Computed values

AcTlSe2 (space group R-3m), (11-20) surface, 4.5 Å film by HSE06 -> calculated band gap 2.9 eV
Rh3Pd (space group I4/mmm), (100) surface, 5.7 Å film by PBEsol -> calculated band gap 0.0 eV
(001) AuCu3In surface (space group Imma), 12.7 Å slab by r²SCAN -> calculated band gap 0.0 eV
ordered InGaSe2.5Te0.5 (space group Cm), isolated sheet, 2 ML by BEEF-vdW (remark: doubtful: the gap is so narrow that the bands may be crossed or inverted) -> calculated band gap 0.0 eV
(11-20) NaRhSe2 surface (space group R-3m), 7.6 Å slab by HSE06 -> calculated band gap 0.9 eV
In2SSe2 (space group C2/m), isolated sheet, 2 ML by TM -> calculated band gap 1.6 eV
GdLa2O3 (space group P-3m1), (10-10) surface, 12.2 Å film by HSEsol -> calculated band gap 0.0 eV
Co9Nb2Ta, (0001) surface slab, with a thickness of about 12 Å, orientation given in the ordered crystal's own axes by PBEsol -> calculated band gap 0.0 eV